| formula | case | method | remark | result |
|---|---|---|---|---|
| an O vacancy with added 2 H near the interface of amorphous HfO2 on amorphous InGaZnO4 | 2.4 Å into the amorphous InGaZnO4 from interface 1 | HISS | one site in one model; one charge is only metastable; the glass itself may hold the carrier; includes a wider rearrangement of the stack; the same calculation in HSE06 missed its lab check | defect level (+2/+1) above EV of a-InGaZnO4 3.87 eV; defect level (+2/0) above EV of a-InGaZnO4 3.83 eV; defect level (+1/0) above EV of a-InGaZnO4 3.78 eV |
| C substituting for O near the a-Al2O3/a-InGaZnO4 interface | 1.2 Å into the a-InGaZnO4 from interface 1 | r²SCAN | one site in one model; one charge is only metastable; includes a wider rearrangement of the stack; its depth differs with its charge; the same calculation in HSE06 missed its lab check | defect level (0/-1) above EV of a-InGaZnO4 3.23 eV |
| V_O with added S near the a-SiO2/a-InGaZnO4 interface | 1.3 Å into the a-InGaZnO4 from interface 1 | TASK | one site in one model; the glass itself may hold the carrier; includes a wider rearrangement of the stack; the same calculation in HSE06 missed its lab check | defect level (+4/+2) above EV of a-InGaZnO4 0.68 eV; defect level (+2/0) above EV of a-InGaZnO4 0.80 eV |